Computed values

Formula & Space group & System & Theory & Remark & Result \\
\hline
ordered Mg0.5Zn1.5Y & P-3m1 & Sr at the Y position (site 3 of 3), site fraction 1/12 & r2SCAN+D3(BJ)-ATM & - & DOS within ~0.4 eV of E_F 0.468 states/eV per atom \\
TiVO4 & - & (010) thin film, approximately 8 Å in thickness, {100}-oriented in the parent tetragonal frame, sulfur in place of the outermost oxygen & GGA-PBEsol & - & magnetization M 0.17 Bohr magnetons per atom \\
Ag6Zn6Sn & C2/m & Ga at the Zn position (site 1 of 2), site fraction 1/12 & vdW-DF3-opt1 & - & DOS within ~0.4 eV of E_F 0.260 states/eV per atom \\
Ag3TeS3 & P21/m & - & PET-OMat-S (machine-learned potential) & - & E_f 0.03 eV per atom \\
Ca4Y3ScTe8 & R-3m & Zr at the Y position, site fraction 1/6 & r²SCAN & - & lattice parameter a 8.692 Å; c-axis length 21.85 Å; mean distance between the dopant and its 6 nearest neighbours 3.055 Å; per-atom volume change ΔV/V_0 -0.856 % \\
InGa3Sb4 & Pmm2 & neutral Ga-on-Sb antisite (next to 4 Ga), 32-atom cell, from the pure elements & SCAN+rVV10 & doubtful: it includes the strain energy of another functional's geometry & energy of formation 1.16 eV \\
TcF2Cl2 & Cmmm & - & r2SCAN+rVV10 & - & lattice parameter a 6.787 Å; cell length b 7.234 Å; c-axis length 3.558 Å \\
ScPbIO6 & P312 & (11-20) face, 5.4-Å-thick slab & mBEEF & - & ionization energy 7.38 eV \\
HfZrSn & P31m & Ti at the Hf position, site fraction 1/9 & r²SCAN & - & lattice parameter a 7.710 Å; c-axis length 3.913 Å; mean distance between the dopant and its 4 nearest neighbours 2.780 Å; per-atom volume change ΔV/V_0 -0.794 % \\
LaScPt2Zn & I-4m2 & (100) face, 4.1-Å-thick slab & MS-B86bl & - & WF 3.12 eV \\
CoNi2Cu2 & P-3m1 & (10-10) face, 8.6-Å-thick slab & GGA-PBEsol & - & WF 4.63 eV \\
LaAuAs & P63/mmc & (11-20) surface, 8.8 Å film & GGA-PBEsol & - & average nearest-neighbor distance ⟨d_NN⟩ 2.760 Å; geometric slab thickness excluding atomic radii 6.973 Å; minimum interatomic distance 2.470 Å \\
Au6Cu5In & P2/m & - & r²SCAN & - & volume per atom 15.3 Å^3/atom \\
ordered Mg0.5Zn0.5S & Pnma & (001) face, 20.6-Å-thick slab & HSE & - & calculated electronic band gap 3.27 eV \\
Mg3PdAl3Ge2 & P-62m & - & HSE & doubtful: it includes the strain energy of another functional's geometry & E_f -0.41 eV per atom \\
Hf6GaBi2 & P-62m & - & LAK & - & DOS within ~0.4 eV of E_F 0.340 states/eV per atom \\
CaIr2O6 & P-31m & (11-20) face, 7.9-Å-thick slab & r²SCAN & - & E_vac − E_CBM 5.69 eV \\
ordered ScSBr0.5I0.5 & - & two-dimensional crystal & HSE & doubtful & ionization energy 6.88 eV \\
Sr6AlSb2 & P-62m & - & GGA-PBEsol & without LO-TO splitting & top zone-centre optical mode 209 cm⁻¹ \\
Sc4Ru3Fe & I4/mmm & (100) surface, 6.7 Å film & r²SCAN & - & surface formation energy 1.97 J/m2 \\
rhombohedral double perovskite Ba2BiSbO6 & - & Y at the Ba position, site fraction 1/8 & GGA-PBEsol & - & calculated width of the largest electronic gap close to E_F 1.684 eV; calculated HOMO-LUMO energy gap ΔE_HL 0.000 eV \\
Ta5Ni8 & R-3m & (10-11) face, 4.1-Å-thick slab & vdW-DF3-opt2 & - & DOS within ~0.2 eV of E_F 1.240 states/eV per atom \\
ordered MgSe0.8Te0.2 & I-4m2 & (100) face, 4.3-Å-thick slab & HSE12s & - & E_vac − E_CBM 3.04 eV \\
Mn2Fe10CoNi & Amm2 & - & MEAM (force field) & - & Debye temperature Θ_D from the average sound velocity 364.6 K \\
TiVSn & I4/mmm & (001) face, 14.3-Å-thick slab & r²SCAN & - & surface formation energy 0.93 J/m2 \\
Mg4RhPd2Au & R-3m & neutral Mg antisite on the Rh site, supercell size: 32 atoms & r²SCAN & - & DOS within ~0.4 eV of E_F 0.366 states/eV per atom \\
Ti6VMoC4 & R3m & neutral Ti vacancy (site 1 of 2), supercell size: 24 atoms & r²SCAN & - & mean radial displacement of the defect's first coordination shell (positive outward) 0.042 Å; maximum atomic displacement in the host lattice 0.112 Å \\
Ge5Si2C9 & P1 & Sn at the Ge position (site 2 of 5), site fraction 1/15 & PET-OMAD-S (machine-learned potential) & - & substitution energy E_sub 1.18 eV \\
Pd5Ag3 & Amm2 & - & PET-OMAD-S (machine-learned potential) & - & volume per atom 15.2 Å^3/atom \\
CaAg2Sn & Pmmn & (100) face, 12.2-Å-thick slab & r²SCAN & - & DOS within ~0.2 eV of E_F 0.372 states/eV per atom \\
ordered Rb0.5K0.5C & Pnma & - & HISS & - & conduction-band effective mass 1.23 mₑ \\
TaPt9Ga2 & P4/mmm & neutral interstitial N atom, supercell size: 24 atoms & r²SCAN & - & maximum atomic displacement in the host lattice 0.183 Å \\